Relaxed structures from a DFT study of Cd on B's site at the As core of the 90° Shockley partial in BAs (F-43m)

They can include metastable forms and reference structures, such as a clean host or a free molecule. Learned potentials proposed many of the starting structures, and made any amorphous part.

The defect in the dipole's cell (As288B287Cd), relaxed in r2SCAN:
576
Lattice="16.5858 -16.6472 0.0114 18.557 16.6472 -0.0169 0 0 13.5337" pbc="T T T"
As 17.346 -14.205 0.019
B 19.256 -13.496 0.022
As 13.291 -11.439 0.016
As 19.158 -11.423 0.015
B 15.242 -10.736 0.016
B 21.074 -10.704 0.01
As 21.041 -8.651 0.007
As 15.208 -8.649 0.013
B 17.164 -7.964 0.011
As 17.179 -5.887 0.011
As 22.985 -5.92 0.003
B 24.931 -5.264 0.019
B 7.257 -5.162 0.008
B 13.265 -5.167 0.006
B 19.14 -5.205 0.007
As 24.96 -3.213 0.03
As 7.191 -3.071 0.001
As 13.341 -3.081 0.007
As 19.216 -3.131 0.006
B 21.184 -2.456 -0.002
B 3.22 -2.429 0.023
B 15.353 -2.412 0.008
As 15.569 -0.338 0.021
B 0.997 0.352 0.03
B 17.551 0.351 0.003
As 17.783 2.424 0.008
As 6.497 2.489 0.005
As 12.065 2.554 0.022
B 25.714 2.996 0.014
B 19.767 3.116 0.003
B 13.999 3.178 0.008
As 25.842 5.134 0.023
As 14.077 5.228 0.008
As 19.884 5.192 0.006
B 16.019 5.902 0.005
B 21.866 5.874 0.008
As 10.252 7.976 -0.007
As 16.054 7.963 0.006
As 21.905 7.961 0.006
B 12.192 8.636 0.015
B 17.996 8.656 0.002
B 23.874 8.657 0.01
As 12.184 10.675 0.032
As 17.98 10.727 0
As 23.86 10.754 0.002
B 14.107 11.372 -0.004
B 19.918 11.43 0.001
As 19.843 13.507 0
B 15.959 14.158 -0.012
B 26.905 -2.582 0.111
As 2.996 -0.338 0.063
B 6.746 0.395 0.076
B 11.605 0.57 0.293
As 27.213 -0.585 0.426
B 9.951 0.565 0.99
As 29.513 -0.529 1.544
As 9.328 2.541 1.526
B 10.28 -5.119 1.649
As 10.304 -3.001 1.589
B 7.367 5.966 1.642
As 14.428 -14.222 1.708
B 16.351 -13.507 1.713
As 16.239 -11.431 1.708
As 22.043 -11.397 1.692
B 12.276 -10.714 1.706
B 18.175 -10.733 1.706
As 18.136 -8.661 1.702
As 23.933 -8.65 1.678
As 12.266 -8.626 1.698
B 20.076 -7.968 1.7
B 25.876 -8.004 1.695
B 8.287 -7.948 1.709
B 14.229 -7.937 1.705
As 25.874 -5.976 1.705
As 14.24 -5.854 1.705
As 20.088 -5.906 1.699
As 8.288 -5.827 1.697
B 16.218 -5.183 1.704
B 22.032 -5.233 1.695
As 22.088 -3.175 1.696
As 4.246 -3.102 1.717
As 16.295 -3.107 1.707
B 29.706 -2.567 1.697
B 24.026 -2.526 1.711
B 6.202 -2.362 1.728
B 12.385 -2.351 1.682
B 18.28 -2.425 1.7
As 24.165 -0.467 1.679
As 18.472 -0.353 1.691
B 20.469 0.338 1.668
B 33.241 0.335 1.681
B 14.691 0.366 1.725
As 14.896 2.442 1.702
As 20.723 2.409 1.691
As 3.651 2.455 1.707
Cd 28.72 2.899 1.679
B 16.855 3.125 1.701
B 22.75 3.073 1.694
B 5.527 3.195 1.687
B 11.179 3.304 1.683
As 16.963 5.197 1.698
As 22.849 5.166 1.698
As 11.205 5.308 1.692
As 28.827 5.376 1.695
B 24.85 5.838 1.717
B 13.142 5.933 1.698
B 18.924 5.889 1.697
As 13.16 7.971 1.705
As 18.966 7.966 1.696
As 24.875 7.959 1.703
B 15.091 8.654 1.697
B 20.924 8.661 1.696
As 15.075 10.709 1.697
As 20.912 10.745 1.695
B 17 11.41 1.693
B 22.866 11.457 1.696
As 16.929 13.474 1.687
B 18.838 14.196 1.69
As 18.626 16.288 1.695
B 27.806 -5.318 1.755
As 27.803 -3.289 1.799
As 12.728 -0.28 1.766
B 3.97 0.376 1.767
As 26.384 2.194 1.785
As 6.035 -0.265 1.865
B 26.068 0.199 1.926
As 9.847 -0.233 3.025
B 8.355 3.277 3.247
B 9.402 -2.296 3.29
As 8.332 5.299 3.313
As 17.349 -14.204 3.407
B 19.257 -13.492 3.406
As 13.288 -11.443 3.396
As 19.156 -11.425 3.397
B 15.241 -10.739 3.398
B 21.076 -10.722 3.39
As 15.208 -8.653 3.394
As 21.038 -8.666 3.389
As 9.263 -8.635 3.426
B 17.164 -7.967 3.395
B 22.969 -7.985 3.376
B 11.252 -7.938 3.389
As 17.18 -5.89 3.393
As 22.968 -5.947 3.385
As 11.259 -5.822 3.371
B 24.911 -5.324 3.391
B 13.254 -5.152 3.398
B 19.139 -5.205 3.391
B 7.307 -5.102 3.4
As 24.918 -3.307 3.396
As 30.645 -3.208 3.407
As 13.309 -3.057 3.407
As 19.214 -3.133 3.39
As 7.297 -2.968 3.392
B 21.174 -2.454 3.387
B 3.203 -2.433 3.401
B 15.338 -2.405 3.404
As 21.328 -0.377 3.377
As 32.313 -0.406 3.354
As 2.978 -0.341 3.414
As 15.549 -0.332 3.44
B 23.273 0.291 3.352
B 30.315 0.279 3.38
B 1.005 0.355 3.392
B 11.788 0.397 3.441
B 17.556 0.352 3.409
As 17.787 2.425 3.393
As 12.027 2.483 3.371
As 6.474 2.557 3.393
B 13.974 3.142 3.39
B 19.774 3.114 3.389
B 32.013 3.118 3.421
As 25.835 5.128 3.428
As 14.064 5.209 3.388
As 19.888 5.194 3.388
B 16.011 5.889 3.388
B 21.873 5.877 3.389
B 27.831 5.916 3.412
B 10.252 5.968 3.375
As 10.252 7.992 3.386
As 16.048 7.954 3.387
As 21.913 7.971 3.387
B 12.196 8.636 3.4
B 17.991 8.651 3.388
B 23.889 8.675 3.391
As 12.19 10.669 3.42
As 17.976 10.722 3.386
As 23.887 10.787 3.385
B 14.105 11.383 3.395
B 19.912 11.425 3.385
As 19.834 13.501 3.381
B 15.954 14.165 3.381
B 26.818 -2.603 3.508
As 23.638 2.365 3.451
B 25.69 2.993 3.504
As 30.152 2.307 3.584
B 6.926 0.562 3.69
As 26.49 -0.606 3.809
B 8.57 0.557 4.399
As 24.213 -0.574 4.931
As 9.194 2.523 4.926
As 10.292 -2.999 5.04
B 7.374 5.954 5.029
As 14.465 -14.21 5.11
B 16.378 -13.504 5.116
As 16.244 -11.429 5.093
As 22.041 -11.389 5.09
B 12.287 -10.747 5.088
B 18.178 -10.732 5.091
As 18.137 -8.662 5.087
As 23.936 -8.654 5.064
As 12.254 -8.65 5.078
B 14.222 -7.957 5.085
B 20.076 -7.972 5.082
B 25.873 -7.991 5.087
B 8.279 -7.932 5.105
As 25.871 -5.962 5.096
As 14.237 -5.869 5.083
As 20.085 -5.913 5.083
As 8.284 -5.824 5.095
B 27.806 -5.313 5.124
B 16.217 -5.193 5.085
B 22.028 -5.246 5.077
B 10.273 -5.117 5.068
As 22.074 -3.197 5.078
As 4.226 -3.12 5.085
As 16.3 -3.116 5.086
B 24.014 -2.587 5.075
B 29.658 -2.526 5.094
B 6.161 -2.365 5.083
B 18.285 -2.428 5.084
B 12.337 -2.345 5.119
As 18.482 -0.353 5.094
As 29.484 -0.441 5.065
B 20.455 0.343 5.077
B 33.248 0.346 5.053
B 3.851 0.372 5.121
B 14.573 0.372 5.145
As 26.988 2.343 5.15
As 14.88 2.441 5.091
As 20.697 2.416 5.097
As 3.647 2.462 5.089
B 16.851 3.12 5.083
B 22.693 3.095 5.107
B 28.993 3.072 5.142
B 5.531 3.214 5.089
B 11.13 3.177 5.057
As 11.177 5.236 5.062
As 16.96 5.195 5.081
As 22.837 5.18 5.089
As 28.886 5.175 5.075
B 13.121 5.9 5.08
B 18.924 5.885 5.08
B 24.842 5.855 5.098
As 13.148 7.95 5.087
As 18.965 7.962 5.079
As 24.87 7.969 5.089
B 15.086 8.636 5.078
B 20.923 8.655 5.08
As 15.076 10.691 5.077
As 20.908 10.738 5.076
B 16.998 11.411 5.078
B 22.859 11.444 5.076
As 16.931 13.481 5.074
B 18.845 14.197 5.075
As 18.646 16.29 5.066
As 27.793 -3.284 5.16
As 5.801 -0.284 5.171
As 12.496 -0.256 5.24
B 27.53 0.3 5.311
As 8.676 -0.263 6.404
B 9.138 -2.325 6.665
As 21.421 -0.381 6.73
As 32.362 -0.375 6.746
B 23.472 0.301 6.702
B 30.413 0.301 6.72
As 23.741 2.37 6.745
B 8.354 3.256 6.658
As 8.325 5.283 6.716
As 17.362 -14.202 6.799
B 19.267 -13.494 6.797
As 13.292 -11.442 6.783
As 19.162 -11.422 6.783
B 15.245 -10.738 6.785
B 21.077 -10.702 6.777
As 9.28 -8.672 6.783
As 15.205 -8.654 6.78
As 21.043 -8.649 6.775
B 11.256 -7.961 6.768
B 17.163 -7.966 6.779
B 22.98 -7.965 6.76
As 11.27 -5.851 6.751
As 17.179 -5.889 6.778
As 22.987 -5.918 6.77
B 24.932 -5.263 6.786
B 7.255 -5.157 6.782
B 13.262 -5.173 6.774
B 19.141 -5.204 6.775
As 24.962 -3.212 6.797
As 30.644 -3.234 6.765
As 7.19 -3.069 6.772
As 13.339 -3.085 6.775
As 19.22 -3.129 6.776
B 21.191 -2.452 6.768
B 3.22 -2.429 6.792
B 15.351 -2.415 6.776
As 2.999 -0.338 6.833
As 15.567 -0.34 6.79
B 1.003 0.355 6.802
B 6.747 0.396 6.843
B 17.548 0.35 6.773
As 17.777 2.423 6.78
As 29.996 2.377 6.815
As 6.5 2.49 6.771
As 12.063 2.554 6.788
B 25.826 3.008 6.796
B 19.759 3.116 6.781
B 31.954 3.124 6.778
B 13.997 3.178 6.774
As 25.851 5.13 6.779
As 14.076 5.228 6.775
As 19.883 5.192 6.776
B 27.845 5.845 6.766
B 10.252 5.945 6.751
B 16.018 5.902 6.772
B 21.867 5.876 6.779
As 10.252 7.976 6.759
As 16.053 7.962 6.772
As 21.904 7.962 6.776
B 12.192 8.634 6.781
B 17.995 8.657 6.77
B 23.873 8.655 6.779
As 12.183 10.673 6.798
As 17.979 10.728 6.769
As 23.86 10.754 6.772
B 14.108 11.366 6.764
B 19.917 11.431 6.769
As 19.842 13.508 6.769
B 15.944 14.176 6.759
B 26.905 -2.586 6.876
B 11.604 0.57 7.061
As 27.215 -0.59 7.175
B 9.951 0.566 7.757
As 29.495 -0.563 8.311
As 9.328 2.541 8.293
As 23.934 -8.65 8.445
B 10.28 -5.121 8.416
As 10.304 -3.003 8.356
B 12.383 -2.352 8.449
As 24.234 -0.41 8.449
B 20.474 0.339 8.434
B 33.239 0.345 8.45
B 11.179 3.304 8.45
B 7.369 5.967 8.409
As 14.423 -14.213 8.477
B 16.354 -13.501 8.48
As 16.245 -11.427 8.474
As 22.047 -11.396 8.459
B 12.261 -10.784 8.474
B 18.18 -10.73 8.473
As 12.237 -8.67 8.466
As 18.14 -8.658 8.469
B 8.292 -7.962 8.476
B 14.212 -7.968 8.472
B 20.081 -7.962 8.467
B 25.877 -8.005 8.462
As 25.874 -5.977 8.472
As 14.229 -5.873 8.472
As 20.095 -5.898 8.466
As 8.29 -5.833 8.464
B 27.805 -5.323 8.522
B 16.211 -5.194 8.471
B 22.044 -5.22 8.463
As 22.109 -3.154 8.464
As 4.247 -3.102 8.484
As 16.291 -3.113 8.474
B 29.702 -2.59 8.463
B 24.061 -2.494 8.481
B 6.201 -2.357 8.495
B 18.279 -2.428 8.467
As 18.474 -0.354 8.458
As 12.726 -0.281 8.533
B 3.976 0.377 8.534
B 14.688 0.365 8.492
As 26.738 2.313 8.544
As 14.891 2.442 8.469
As 20.732 2.409 8.457
As 3.665 2.457 8.474
B 28.882 2.981 8.47
B 16.847 3.126 8.468
B 22.772 3.072 8.46
B 5.536 3.197 8.453
As 28.83 5.121 8.462
As 16.96 5.198 8.465
As 22.857 5.165 8.464
As 11.204 5.308 8.459
B 24.862 5.829 8.484
B 13.142 5.933 8.464
B 18.922 5.891 8.464
As 13.159 7.97 8.472
As 18.965 7.966 8.463
As 24.878 7.953 8.47
B 15.092 8.651 8.464
B 20.923 8.662 8.463
As 15.076 10.705 8.463
As 20.911 10.746 8.462
B 16.996 11.415 8.459
B 22.865 11.457 8.463
As 16.922 13.485 8.453
B 18.834 14.198 8.457
As 18.625 16.291 8.463
As 27.797 -3.295 8.567
As 6.037 -0.262 8.632
B 26.192 0.281 8.706
As 9.847 -0.233 9.791
B 8.357 3.277 10.016
B 22.972 -7.982 10.142
As 11.257 -5.831 10.135
B 9.402 -2.295 10.056
As 21.343 -0.373 10.136
As 32.285 -0.384 10.11
B 23.296 0.301 10.11
B 30.235 0.306 10.077
As 29.965 2.386 10.113
As 12.025 2.483 10.138
B 19.769 3.114 10.146
B 31.943 3.113 10.142
As 8.333 5.299 10.081
B 10.253 5.967 10.143
As 17.975 10.723 10.15
As 23.887 10.787 10.149
As 19.834 13.501 10.146
B 15.941 14.177 10.144
As 17.367 -14.202 10.161
B 19.269 -13.489 10.165
As 13.288 -11.45 10.164
As 19.16 -11.423 10.163
B 15.243 -10.743 10.163
B 21.079 -10.719 10.157
As 9.279 -8.676 10.166
As 15.205 -8.66 10.162
As 21.041 -8.663 10.155
B 11.251 -7.951 10.153
B 17.163 -7.969 10.16
As 17.18 -5.892 10.159
As 22.972 -5.943 10.152
B 24.914 -5.32 10.157
B 13.251 -5.158 10.164
B 19.141 -5.204 10.157
B 7.306 -5.097 10.159
As 24.926 -3.301 10.164
As 30.643 -3.22 10.171
As 13.307 -3.062 10.172
As 19.219 -3.132 10.155
As 7.296 -2.965 10.155
B 3.203 -2.433 10.166
B 15.336 -2.407 10.169
B 21.182 -2.448 10.152
As 2.982 -0.341 10.178
As 15.547 -0.333 10.205
B 1.011 0.356 10.154
B 11.787 0.397 10.208
B 17.554 0.351 10.173
As 17.783 2.424 10.155
As 23.704 2.361 10.181
As 6.477 2.558 10.161
B 13.971 3.142 10.158
As 25.846 5.125 10.205
As 14.062 5.208 10.156
As 19.888 5.194 10.151
B 27.845 5.837 10.169
B 16.01 5.889 10.156
B 21.874 5.878 10.152
As 10.252 7.991 10.154
As 16.048 7.953 10.155
As 21.913 7.971 10.151
B 12.196 8.635 10.167
B 17.99 8.651 10.153
B 23.889 8.673 10.155
As 12.189 10.667 10.188
B 14.106 11.375 10.16
B 19.912 11.426 10.15
B 26.823 -2.597 10.276
B 25.817 3.003 10.253
B 6.927 0.563 10.458
As 26.512 -0.592 10.584
B 8.571 0.556 11.167
As 24.215 -0.568 11.697
As 9.194 2.522 11.694
As 14.466 -14.211 11.834
B 16.378 -13.504 11.839
As 23.936 -8.654 11.831
As 12.254 -8.649 11.845
B 20.076 -7.971 11.848
B 8.279 -7.931 11.843
As 14.237 -5.869 11.849
As 20.086 -5.912 11.848
As 8.284 -5.824 11.842
B 22.029 -5.244 11.843
B 10.273 -5.117 11.829
As 22.077 -3.195 11.844
As 10.292 -2.999 11.804
B 24.017 -2.582 11.84
B 29.657 -2.53 11.844
B 6.161 -2.365 11.847
B 18.285 -2.427 11.847
As 29.48 -0.449 11.803
B 20.456 0.343 11.832
B 33.248 0.342 11.808
As 20.7 2.416 11.838
B 16.851 3.12 11.848
B 22.7 3.093 11.832
B 28.998 3.071 11.817
B 11.13 3.177 11.826
As 11.177 5.236 11.83
As 16.961 5.196 11.847
As 22.838 5.179 11.848
B 13.121 5.899 11.848
B 18.924 5.885 11.845
B 7.374 5.954 11.797
As 18.965 7.962 11.844
B 15.086 8.636 11.846
B 20.923 8.654 11.845
As 15.076 10.691 11.845
As 20.908 10.738 11.841
B 16.998 11.409 11.839
B 22.859 11.444 11.841
As 16.932 13.479 11.833
B 18.845 14.196 11.836
As 18.647 16.289 11.82
As 16.244 -11.429 11.856
As 22.041 -11.389 11.857
B 12.288 -10.747 11.855
B 18.178 -10.732 11.855
As 18.137 -8.662 11.853
B 14.222 -7.957 11.851
B 25.873 -7.991 11.854
As 25.871 -5.962 11.863
B 27.806 -5.313 11.891
B 16.217 -5.193 11.85
As 27.792 -3.284 11.929
As 4.227 -3.12 11.851
As 16.3 -3.116 11.851
B 12.336 -2.345 11.884
As 18.482 -0.353 11.854
As 5.801 -0.284 11.938
B 3.851 0.372 11.886
B 14.573 0.372 11.91
As 26.993 2.345 11.948
As 14.88 2.441 11.857
As 3.647 2.462 11.854
B 5.531 3.214 11.856
As 28.888 5.174 11.859
B 24.843 5.855 11.871
As 13.148 7.95 11.855
As 24.87 7.969 11.851
As 12.495 -0.256 12.006
B 27.533 0.301 12.102
As 8.676 -0.263 13.171
As 30.183 2.283 13.346
B 9.139 -2.326 13.431
B 30.467 0.244 13.42
B 8.351 3.256 13.426
As 9.264 -8.63 13.522
B 22.978 -7.967 13.526
B 11.257 -7.947 13.532
As 11.272 -5.843 13.514
As 30.645 -3.225 13.53
As 21.406 -0.384 13.49
As 32.389 -0.41 13.501
B 23.446 0.294 13.464
As 23.682 2.371 13.481
B 32.024 3.123 13.495
As 8.324 5.283 13.483
B 10.251 5.945 13.518
B 27.831 5.925 13.522
